| Formula | Space group | Functional | Remark | Result |
|---|---|---|---|---|
| ZrSi4C3Ge2 | P3m1, #156 | LDA | doubtful | density of states within about 0.2 eV of the Fermi level 0.283 states/eV per atom |
| CsCl-type CoSi | - | PBEsol | - | volume 10 Å³/atom |